formula	symmetry	system	theory	remark	result
tetragonal Ti2CN	#141	fluorine at an interstitial site (F_i), most stable site, F takes a site of N and pushes that atom out, F next to 6 Ti and 2 C and 1 N, one N atom moved from its own site to a site of C, host C displaced off the lattice sites	DFT (r2SCAN)	rough, from a coarse k-mesh	relaxation volume 10.9 Å³
Co(0001) (clean surface)	-	N atom (bonded to C and N, and to Co of the surface) of intact adsorbed 1,2,4-triazole, surface coverage 1.19 nm⁻²	r2SCAN ΔSCF on r2SCAN+rVV10 geometries	its lab check passed, but had no case like this	core-level N 1s binding energy (from the Fermi level, calibrated to one measured line) 400.16 eV
reaction AlH(Cp)* → AlH* + (Cp)* on Al-terminated Ni2Al3(10-11)	-	-	RPBE//rev-vdW-DF2	this method puts whole depositions too far uphill	reaction energy (each species adsorbed separately) -0.62 eV
amorphous In-Ga mixed oxide with a molar In-to-Ga ratio of 1:2	-	In atom (bonded to 5 O at 2.11 to 2.31 Å), defect-free, melt-quenched sample 6	r2SCAN with semicore states	such values missed their lab check, which had only other elements; a learned potential made the glass	quadrupole coupling C_Q of ¹¹⁵In 372 MHz
GeS2 with an amorphous structure	-	one H2O molecule, at the minimum-energy site of one simulation cell, centre 1.95 Å from the closest atom of the guest-free glass, closest contact O···Ge = 1.94 Å	rev-vdW-DF2 on r2SCAN+rVV10 geometries	not checked against measurements; a learned potential made the glass; bonds of the glass change	solution energy (from the free gas, negative if bound) -0.69 eV
single Mn adatom on the Al(110) surface	-	-	transition-state theory on PBEsol with r2SCAN+rVV10's prefactor	the same calculation in r2SCAN+rVV10 missed its lab check on barriers; the adatom is metastable, as it's lower once it enters or rearranges the surface	rate per path of hopping in the second easiest direction (25 °C) 1.9e-13 s⁻¹; rate per path of hopping in the second easiest direction (100 °C) 2.5e-08 s⁻¹; rate per path of hopping in the second easiest direction (250 °C) 0.016 s⁻¹; rate per path of hopping in the second easiest direction (400 °C) 28 s⁻¹
amorphous In-Ga mixed oxide with a molar In-to-Ga ratio of 1:5	-	Ga atom (bonded to 4 O; 3.96 Å from the defect) at an O vacancy with one H 4.1 Å away (charge +1; as H on metal; the missing O was bonded to 3 Ga; the metals nearest to the vacant site are Ga at 2.2 Å, Ga at 2.6 Å, Ga at 2.9 Å, Ga at 3.1 Å and Ga at 3.1 Å)	HSE06 on r2SCAN geometries	such values missed their lab check; a learned potential made the glass	quadrupole coupling C_Q of ⁷¹Ga -19.1 MHz
aqueous species Mo(C2H6O7P2)(H2O)4⁺	-	octahedral, quartet, ligand bound by 2 phosphoryl O, protonated at alcohol O and phosphoryl O ×2; ligand, in any protonation state: 1-hydroxyethane-1,1-diphosphonate	ωB97M-V/SMD//B3LYP-D4 with no outer waters	-	lowest Wiberg bond order from Mo to the ligand's phosphoryl O 0.46; highest Wiberg bond order from Mo to the ligand's phosphoryl O 0.48; lowest Wiberg bond order from Mo to water 0.33; highest Wiberg bond order from Mo to water 0.37
HfO2	Pca21	W on Hf's site, charge -3, spin 1/2, about C1 symmetry, nucleus: Hf with 8 O at 2.03 to 2.86 Å, 3.7 Å from the atom with the most spin	DD-PBE0 on HSE06 geometries	the electron may be partly the host's own	net spin on the atom (in its Voronoi cell) 0.005 electrons
clean InP (111)A substrate with the (2×2) surface structure	-	reaction AsH3(g) → AsH2* + H* (dissociative adsorption; AsH2 goes to the In atom and H to the P atom) at two bonded surface atoms (bare In and bare P), 1.80 nm² slab cell	rev-vdW-DF2//r2SCAN+rVV10	not checked against measurements	adsorption energy before reaction (negative if bound) -0.30 eV; reaction energy (from the separated reactants to the product) -0.70 eV
amorphous In-Zn mixed oxide with a molar In-to-Zn ratio of 2:1	-	O atom (bonded to 4 In; 3.67 Å from the defect) at an O vacancy (charge 0; the missing O was bonded to 1 In and 2 Zn; nearest metals Zn at 1.7 Å, In at 1.8 Å, Zn at 2.4 Å, In at 3.5 Å and In at 3.5 Å)	LAK on r2SCAN geometries	such values missed their lab check; a learned potential made the glass; includes a lasting rearrangement of the glass	quadrupole coupling C_Q of ¹⁷O -2.27 MHz
shorted capacitor of wurtzite AlN (0001) on Pt(111) and under Ti-ended TiN(111)	-	8 cation planes thick, fcc Pt and rock-salt TiN strained to fit the film, abrupt single-domain model, polarized away from the top interface	PBEsol with a finer k-mesh on r2SCAN+rVV10 geometries	the same calculation in HSE06 missed its lab check	electron barrier (interface that the polarization points away from) 1.84 eV; electron barrier (interface that the polarization points toward) 3.01 eV; hole barrier (interface that the polarization points away from) 2.42 eV; hole barrier (interface that the polarization points toward) 1.25 eV
the aqueous oxidation of the Si-Si bond of Si(SiH3)F2-SiH3 (a cluster model of silicon) by HO2⁻	-	2 further explicit waters, etchant at 1 mol/L, an alternative to the lowest path found, multistep oxidation	r2SCAN-D4/SMD//B3LYP-D4	this method missed its lab check; rough, as a constrained structure stands in for a saddle	Gibbs energy barrier at 25 °C (largest rise from the reactants or any minimum reached first) 32.2 kJ/mol
tetragonal HfSiO4	#141	phosphorus–titanium defect pair (PSi–TiHf), charge state -2, C1 symmetry	HSE06 at r2SCAN's lattice	-	mean distance from P to 3 O neighbours (for the defect's P) 1.569 Å
4H-SiC	P63mc	C on Si's site next to F on C's site, on the hexagonal site of Si and the quasi-cubic site of C, and after taking an electron on the hexagonal site of C and the hexagonal site of Si, net spin 1 μB at charge -2 and 0 μB at charge -3, in a metastable form at charge -3	DFT (r2SCAN)	one charge is never the lowest (negative U); one charge would lose its carrier to a band; this method missed its lab check	transition level above valence band (-2/-3) 2.76 eV; transition level below conduction band (-2/-3) -0.15 eV
cubic TaC	#225	(111) cleavage, interlayer spacing 1.29 Å at the cut, C termination on one face and Ta on the other	RPBE on rescaled r2SCAN geometries	not checked against measurements; may be of another magnetic state; may depend on the slab's thickness	relaxed work of separation (both faces together, in the 1×1 cell) 7.64 J/m²
cubic La2O3	#206	substitutional magnesium on the lanthanum site (MgLa), substitutional 8a site bonded to 6 O, mean bond length at the site 2.45 Å, atoms exchanged with the pure elemental phases	rev-vdW-DF2 with HSE06 band edges	not checked against measurements	formation energy with Fermi level in mid gap 3.98 eV; most stable charge with Fermi level in mid gap -1 e
Pd substituting for one Ta atom at a depth of 1.2 Å in Si-terminated TaSi2(10-12)	-	-	BEEF-vdW on rescaled rev-vdW-DF2 geometries	the same calculation in rev-vdW-DF2 missed its lab check on pure metals	substitution energy (Pd taken from solid Pd, Ta returned to solid Ta) 0.53 eV; segregation energy (from the like site 4.2 Å deep, negative if this site is favored) -1.43 eV
3C-SiC:S (F-43m, [S] = 1.5×10²¹ cm⁻³, 3.12% of Si sites)	-	regular array of uncharged dopant atoms, r2SCAN-optimized cell of the undoped host, site point group 3m, spin-orbit effects omitted	TASK on r2SCAN geometries	not checked against measurements	shift on doping of the lowest level into which the valence band edge splits -0.069 eV; spectral weight of the lowest level into which the valence band edge splits 64 %; shift on doping of the second-lowest level into which the valence band edge splits 0.149 eV; spectral weight of the second-lowest level into which the valence band edge splits 27 %
zb-AlN:Mg,Zr with Mg on 12.5% and Zr on 12.5% of cation sites	-	fully relaxed Al36Mg6Zr6N48 supercell, one special quasi-random structure	DFT (PBEsol)	not checked against measurements	energy relative to the wurtzite phase 38.4 meV per formula unit
alpha-GaN	-	manganese–fluorine defect pair (Mn_Ga–F_i), charge -1, spin 2, about Cs symmetry, nucleus: Ga with 4 N at 1.89 to 1.96 Å, 3.23 Å from the atom with the most spin, mean of 2 alike	DD-PBE0 on HSE06 geometries	the isotropic part lacks core polarization	isotropic ⁶⁹Ga hyperfine coupling a 9.47 MHz; axial ⁶⁹Ga hyperfine coupling b (A∥ = a + 2b) 0.75 MHz
nickel at the Mo(110)//bcc Ta(110) coincidence interphase boundary	-	in place of molybdenum at 1.3 Å from the interface, solute coverage of one atom per 0.63 nm², 9 surface cells matched to 8, twisted by 19.5°, tantalum under 1.1% and 1.1% strain	DFT (r2SCAN)	not checked against measurements; an idealized interface, with no sites tried inside the Ta; an atom of the conductor has entered the other material	segregation energy from a substitutional site in bulk Mo (negative if bound) 0.09 eV
parallel-plate capacitor of wurtzite-type AlN(0001) with both Cr(111) plates grounded	-	8-cation-layer monodomain film, abrupt interfaces, body-centered cubic chromium strained to match	RPBE on r2SCAN+rVV10 geometries	not checked against measurements; an electrode reconstructed	out-of-plane electric field in the film (negative if it opposes the polarization) 2.3 MV/cm
rhombohedral Sb2Te3	-	substitutional scandium on the antimony site (ScSb), at the chemical-potential limit giving the lowest formation energy, Δμ(Sc) = -3.28 eV, Δμ(Sb) = 0 eV (elemental references)	r2SCAN+rVV10 with HSE06 band edges	an unsure finite-size correction; not checked against measurements	formation energy with Fermi level at valence band top (charge 0) 0.12 eV; formation energy with Fermi level in mid gap 0.12 eV
splitting of SiH(GeH3)(OH)-GeH3 (model cluster for SiGe) at its Si–Ge bond by the OH⁻ anion together with the N(CH3)4⁺ cation in aqueous medium	-	3 additional explicit water molecules, 1 M preassociated etchant, associative pathway	ωB97M-V/SMD//B3LYP-D4	this method missed its lab check	Gibbs energy of the reactant complex relative to the separated reactants (25 °C) -22.1 kJ/mol; Gibbs energy of the first transition state relative to the separated reactants (Si-O forms, 25 °C) 37.5 kJ/mol; Gibbs energy of the first intermediate relative to the separated reactants (adduct, 25 °C) -2.0 kJ/mol; Gibbs energy of the second intermediate relative to the separated reactants (with the bond broken and a new group on the center, 25 °C) -36.2 kJ/mol; Gibbs energy of the third transition state relative to the separated reactants (H transfer, 25 °C) -24.5 kJ/mol; Gibbs energy of the product complex relative to the separated reactants (25 °C) -94.0 kJ/mol
dissociation step *SiH(CH3)3 → *SiH(CH3)2 + *CH3 on Br/Mo(110) with 5.3 Br atoms per nm² already on the surface	-	simulation cell of 1.12 nm² in the surface plane	harmonic transition-state theory on optB88-vdW//rev-vdW-DF2	the same calculation in rev-vdW-DF2 missed its lab check on clean surfaces' barriers; the layer rearranges into a higher form than its reference, and a lower one may exist; any barrier to entering the layer is left out; only an estimate, as no saddle converged; may be too fast, as any rise to the separated fragments isn't counted	log10 of the reaction probability per collision from the gas (300 °C, if the layer doesn't block it) -8.1
low-density a-InGaZnO4 (ρ = 4.75 g/cm³)	-	In atom (bonded to 5 O and 1 H; to 6 O without the defect; 2.07 Å from the defect) at an O vacancy holding two H (charge 0; as two H on metals; the missing O was bonded to 2 In, 1 Ga and 1 Zn; nearest metals In at 2.0 Å, Ga at 2.3 Å, Zn at 2.6 Å, In at 2.6 Å and Zn at 3.5 Å)	DFT (r2SCAN)	not checked against measurements; a learned potential made the glass; includes a lasting rearrangement of the glass; with the core hole its sign may differ	initial-state In 1s binding-energy shift (relative to its element's mean in the defect-free film) -0.02 eV; initial-state In 1s binding-energy shift (relative to the same atom without the defect) 0.16 eV
tetragonal Ru2Al3	#139	substitutional indium on the aluminum site (InAl), lowest-energy inequivalent site	PBEsol on r2SCAN geometries	not checked against measurements	solution energy (against bulk In and bulk Al) 1.58 eV
bare Ge(100) slab with p(2×2) dimer buckling	-	C atom (bonded to 2 H, C and Ga; C-C 1.53 Å, C-Ga 1.98 Å; one of 2 alike) of intact adsorbed GaEt3, surface coverage 0.78 nm⁻²	HSE06 ΔSCF on r2SCAN+rVV10 geometries	not checked against measurements; at best metastable, as a reacted form is lower	core-level C 1s binding-energy shift (relative to C bonded to 2 H, C and Ga in gaseous GaEt3) -1.48 eV
substitutional Ni on Ti sites at the (113) twin boundary of C54-TiSi2	-	most stable solute position, coverage one atom per 0.72 nm², lattice setting a ≤ b ≤ c	DFT (r2SCAN)	-	shortest Ni-Si distance from the solute 2.30 Å; shortest Ni-Ti distance from the solute 3.04 Å; Bader charge of the Ni solute -0.50 e; Voronoi volume of the Ni solute 13.4 Å³
rock-salt ZrN	#225	substitutional sulfur on the zirconium site (SZr)	DFT (PBEsol)	not checked against measurements	relaxation volume 5.6 Å³; slope of the formation energy with tensile biaxial strain in the (001) plane (minimum over orientations) -157 meV/%; slope of the formation energy with tensile biaxial strain in the (001) plane (maximum over orientations) -139 meV/%; slope of the formation energy with tensile strain under uniaxial stress along [100] (minimum over orientations) -73 meV/%; slope of the formation energy with tensile strain under uniaxial stress along [100] (maximum over orientations) -58 meV/%
Rh/TaN/Rh via interface, fcc Rh(111) on both sides, with 7 atomic planes of N-terminated rock-salt TaN(111)	-	layers given from bottom to top, coincidence supercell of 4:3:4 surface cells, strain ≤ 0.1%, close-packed directions rotated by 30° then 30° from one crystal to the next, both leads in the same orientation	DFT (PBEsol)	the same calculation in r2SCAN missed its lab check; an idealized interface; a layer is distorted or partly rebuilt; counted to the lower form of the bare face	work of adhesion (between the lower Rh and the TaN) 1.37 J/m²; work of adhesion (between the TaN and the upper Rh) 1.40 J/m²